Simulation summary

Task: estimate the PBEsol on HSE06 geometries result for interstitial H (charge -1; 0.2 Å into the amorphous SiO2 from the interface; nearest its centre are H at 0.0 Å, Si at 1.6 Å and O at 2.3 Å) in a stack of SiO2 on strained Si0.75Ge0.25(001) lattice-matched in plane to Si (remark: atoms' shifts narrowly missed their lab check; one small model of the interface; the alloy is an ordered stand-in).
Answer: Si 2p ΔBE due to the defect (initial state, single atom, r = 1.6 Å from the defect centre) -0.72 eV, O 1s ΔBE due to the defect (initial state, single atom, r = 2.3 Å from the defect centre) -0.70 eV, Si 2p ΔBE due to the defect (initial state, single atom, r = 2.5 Å from the defect centre) -0.58 eV, O 1s ΔBE due to the defect (initial state, single atom, r = 2.5 Å from the defect centre) -0.40 eV, Si 2p ΔBE due to the defect (initial state, single atom, r = 2.7 Å from the defect centre) -0.50 eV and O 1s ΔBE due to the defect (initial state, single atom, r = 2.7 Å from the defect centre) -0.32 eV

Q: What does PBEsol on HSE06 geometries give for a Si dangling bond (backed by three Si, a centre of the Pb family) (charge +1; 1.1 Å into the Si from the interface; nearest its centre are Si at 0.0 Å, Si at 2.3 Å and Si at 2.3 Å) in a stack of nitrided Si(110)/SiO2 stack (remark: atoms' shifts narrowly missed their lab check; one small model of the interface)?
A: The initial-state ΔBE(Si 2p) due to the defect (avg. of 2 atoms, 3.5 Å from defect center) is 0.42 eV, the Si 2p ΔBE due to the defect (initial state, single atom, r = 3.8 Å from the defect centre) is 0.31 eV, the initial-state ΔBE(Si 2p) due to the defect (single atom, lower ΔBE of 2 site types 3.9 Å from defect center) is 0.35 eV, the defect-induced Si 2p BE shift without final-state effects (one atom 3.9 Å from the defect center, higher signed value of the 2 site types there) is 0.44 eV, the Si 2p ΔBE due to the defect (initial state, single atom, r = 4.0 Å from the defect centre) is 0.29 eV and the defect-induced initial-state Si 2p binding-energy shift averaged over 2 atoms 4.1 Å from the defect center (lower-valued of 2 site types at that distance) is 0.31 eV.